formula & symmetry & system & functional & remark & result \\
\hline
rock-salt LaSb & Fm-3m & r2SCAN structure & r2SCAN + spin-orbit coupling + Boltzmann transport with a constant relaxation time & the same calculation in r2SCAN missed its lab check on Hall coefficients for a constant mean free path; without dispersion, so weakly bound layers or chains may lie too far apart; its Fermi surface is small, so slight doping could change this greatly & normal Hall coefficient at 295 K (low field, negative for n-type conduction) -91.2 ×10⁻¹⁰ m³/C \\
hexagonal Hf$_{4}$Al$_{3}$ & #191 & r2SCAN-optimized geometry & PBEsol + Boltzmann transport with a constant relaxation time & the same calculation in r2SCAN missed its lab check on Hall coefficients for a constant mean free path; the mean Hall coefficient's sign depends on the scattering that is assumed; so anisotropic that a polycrystal's value can lie far from the mean & ordinary Hall coefficient R$_{0}$ at 295 K in a weak field parallel to a (negative for electron-like carriers) 2.62 ×10⁻¹⁰ m³/C; weak-field ordinary Hall constant at 295 K for a c-axis field (positive if hole-like) 1.82 ×10⁻¹⁰ m³/C; ordinary Hall coefficient R$_{0}$ in the weak-field limit at 295 K, averaged over directions (negative for electron-like carriers) 2.35 ×10⁻¹⁰ m³/C \\
hexagonal YCuPb & #186 & r2SCAN-optimized geometry & PBEsol + Boltzmann transport with a constant relaxation time & the same calculation in r2SCAN missed its lab check on Hall coefficients for a constant mean free path; the mean Hall coefficient's sign depends on the scattering that is assumed; so anisotropic that a polycrystal's value can lie far from the mean & ordinary Hall coefficient R$_{0}$ at 295 K in a weak field parallel to a (negative for electron-like carriers) 23.7 ×10⁻¹⁰ m³/C; weak-field ordinary Hall constant at 295 K for a c-axis field (positive if hole-like) 48.6 ×10⁻¹⁰ m³/C; ordinary Hall coefficient R$_{0}$ in the weak-field limit at 295 K, averaged over directions (negative for electron-like carriers) 32.0 ×10⁻¹⁰ m³/C \\
hexagonal BaNi$_{2}$Al$_{9}$ & #191 & r2SCAN-optimized geometry & LAK + Boltzmann transport with a constant relaxation time & the same calculation in r2SCAN missed its lab check on Hall coefficients for a constant mean free path; a component's sign depends on the scattering that is assumed & ordinary Hall coefficient R$_{0}$ at 295 K in a weak field parallel to a (negative for electron-like carriers) 5.48 ×10⁻¹⁰ m³/C; weak-field ordinary Hall constant at 295 K for a c-axis field (positive if hole-like) 3.23 ×10⁻¹⁰ m³/C; ordinary Hall coefficient R$_{0}$ in the weak-field limit at 295 K, averaged over directions (negative for electron-like carriers) 4.73 ×10⁻¹⁰ m³/C \\
hexagonal Ti$_{2}$TlC & #194 & r2SCAN-optimized geometry & r2SCAN + spin-orbit coupling + Boltzmann transport with a constant mean free path & the same calculation in r2SCAN missed its lab check; so anisotropic that a polycrystal's value can lie far from the mean & ordinary Hall coefficient R$_{0}$ at 295 K in a weak field parallel to a (negative for electron-like carriers) 3.07 ×10⁻¹⁰ m³/C; weak-field ordinary Hall constant at 295 K for a c-axis field (positive if hole-like) 4.45 ×10⁻¹⁰ m³/C; ordinary Hall coefficient R$_{0}$ in the weak-field limit at 295 K, averaged over directions (negative for electron-like carriers) 3.53 ×10⁻¹⁰ m³/C \\
TaH2 & Fm-3m & - & PBEsol + Boltzmann transport with electron-phonon scattering & the same calculation in r2SCAN missed its lab check on Hall coefficients for a constant mean free path & normal Hall coefficient at 295 K (low field, negative for n-type conduction) -2.15 ×10⁻¹⁰ m³/C; 295 K carrier Hall mobility (phonon scattering only) 12 cm² V⁻¹ s⁻¹ \\
CoGa3 & P42/mnm & r2SCAN structure & r2SCAN + Boltzmann transport with a constant mean free path & this method missed its lab check; the mean Hall coefficient's sign depends on the scattering that is assumed; the bands' parts of the mean Hall coefficient nearly cancel, so unequal scattering could change even its sign & ordinary Hall coefficient R$_{0}$ at 295 K in a weak field parallel to a (negative for electron-like carriers) 6.95 ×10⁻¹⁰ m³/C; weak-field ordinary Hall constant at 295 K for a c-axis field (positive if hole-like) -12.9 ×10⁻¹⁰ m³/C; ordinary Hall coefficient R$_{0}$ in the weak-field limit at 295 K, averaged over directions (negative for electron-like carriers) 0.334 ×10⁻¹⁰ m³/C \\
orthorhombic LiRh$_{3}$ & #44 & b > c > a & PBEsol + Boltzmann transport with electron-phonon scattering & the same calculation in r2SCAN missed its lab check on Hall coefficients for a constant mean free path; so anisotropic that a polycrystal's value can lie far from the mean & ordinary Hall coefficient R$_{0}$ at 295 K in a weak field parallel to a (negative for electron-like carriers) 1.13 ×10⁻¹⁰ m³/C; ordinary Hall coefficient R$_{0}$ at 295 K in a weak field parallel to b (negative for electron-like carriers) 1.21 ×10⁻¹⁰ m³/C; weak-field ordinary Hall constant at 295 K for a c-axis field (positive if hole-like) 1.67 ×10⁻¹⁰ m³/C; ordinary Hall coefficient R$_{0}$ in the weak-field limit at 295 K, averaged over directions (negative for electron-like carriers) 1.34 ×10⁻¹⁰ m³/C; phonon-limited Hall mobility at 295 K from direction-averaged transport coefficients 12 cm² V⁻¹ s⁻¹ \\
cubic rhenium trioxide & #221 & r2SCAN-optimized geometry & PBEsol + Boltzmann transport with a constant mean free path & the same calculation in r2SCAN missed its lab check & normal Hall coefficient at 295 K (low field, negative for n-type conduction) -2.46 ×10⁻¹⁰ m³/C \\
cubic Li$_{2}$AuGe & #216 & r2SCAN-optimized geometry & PBEsol + Boltzmann transport with a constant mean free path & the same calculation in r2SCAN missed its lab check & normal Hall coefficient at 295 K (low field, negative for n-type conduction) 1.95 ×10⁻¹⁰ m³/C \\
Ba3Pt4Al4 & Cmcm & r2SCAN structure, axes b < a < c & HSE06 + Boltzmann transport with a constant mean free path & the same calculation in r2SCAN missed its lab check & ordinary Hall coefficient R$_{0}$ at 295 K in a weak field parallel to a (negative for electron-like carriers) -5.66 ×10⁻¹⁰ m³/C; ordinary Hall coefficient R$_{0}$ at 295 K in a weak field parallel to b (negative for electron-like carriers) -7.76 ×10⁻¹⁰ m³/C; weak-field ordinary Hall constant at 295 K for a c-axis field (positive if hole-like) 2.42 ×10⁻¹⁰ m³/C; ordinary Hall coefficient R$_{0}$ in the weak-field limit at 295 K, averaged over directions (negative for electron-like carriers) -3.67 ×10⁻¹⁰ m³/C \\
skutterudite LaRu$_{4}$P$_{12}$ & - & r2SCAN-optimized geometry & PBEsol + Boltzmann transport with a constant mean free path & the same calculation in r2SCAN missed its lab check & normal Hall coefficient at 295 K (low field, negative for n-type conduction) 2.39 ×10⁻¹⁰ m³/C \\
tetragonal SrCd$_{2}$Ga$_{2}$ & #139 & r2SCAN-optimized geometry & PBEsol + Boltzmann transport with a constant relaxation time & the same calculation in r2SCAN missed its lab check on Hall coefficients for a constant mean free path & ordinary Hall coefficient R$_{0}$ at 295 K in a weak field parallel to a (negative for electron-like carriers) 1.57 ×10⁻¹⁰ m³/C; weak-field ordinary Hall constant at 295 K for a c-axis field (positive if hole-like) 0.327 ×10⁻¹⁰ m³/C; ordinary Hall coefficient R$_{0}$ in the weak-field limit at 295 K, averaged over directions (negative for electron-like carriers) 1.16 ×10⁻¹⁰ m³/C \\
orthorhombic AuTlSb & #33 & r²SCAN geometry, c < a < b setting & LAK + Boltzmann transport with a constant mean free path & the same calculation in r2SCAN missed its lab check; without dispersion, so weakly bound layers or chains may lie too far apart; so anisotropic that a polycrystal's value can lie far from the mean & ordinary Hall coefficient R$_{0}$ at 295 K in a weak field parallel to a (negative for electron-like carriers) 32.9 ×10⁻¹⁰ m³/C; ordinary Hall coefficient R$_{0}$ at 295 K in a weak field parallel to b (negative for electron-like carriers) 22.9 ×10⁻¹⁰ m³/C; weak-field ordinary Hall constant at 295 K for a c-axis field (positive if hole-like) 18.2 ×10⁻¹⁰ m³/C; ordinary Hall coefficient R$_{0}$ in the weak-field limit at 295 K, averaged over directions (negative for electron-like carriers) 24.7 ×10⁻¹⁰ m³/C \\
orthorhombic Pd$_{3}$B & #62 & r²SCAN geometry, c < a < b setting & PBEsol + Boltzmann transport with a constant mean free path & the same calculation in r2SCAN missed its lab check & ordinary Hall coefficient R$_{0}$ at 295 K in a weak field parallel to a (negative for electron-like carriers) 0.655 ×10⁻¹⁰ m³/C; ordinary Hall coefficient R$_{0}$ at 295 K in a weak field parallel to b (negative for electron-like carriers) 1.40 ×10⁻¹⁰ m³/C; weak-field ordinary Hall constant at 295 K for a c-axis field (positive if hole-like) -5.53 ×10⁻¹⁰ m³/C; ordinary Hall coefficient R$_{0}$ in the weak-field limit at 295 K, averaged over directions (negative for electron-like carriers) -1.16 ×10⁻¹⁰ m³/C \\
orthorhombic K$_{2}$SrIn$_{7}$ & #63 & r²SCAN geometry, a < b < c setting & PBEsol + Boltzmann transport with a constant mean free path & the same calculation in r2SCAN missed its lab check & ordinary Hall coefficient R$_{0}$ at 295 K in a weak field parallel to a (negative for electron-like carriers) -7.31 ×10⁻¹⁰ m³/C; ordinary Hall coefficient R$_{0}$ at 295 K in a weak field parallel to b (negative for electron-like carriers) 12.5 ×10⁻¹⁰ m³/C; weak-field ordinary Hall constant at 295 K for a c-axis field (positive if hole-like) 7.62 ×10⁻¹⁰ m³/C; ordinary Hall coefficient R$_{0}$ in the weak-field limit at 295 K, averaged over directions (negative for electron-like carriers) 4.27 ×10⁻¹⁰ m³/C \\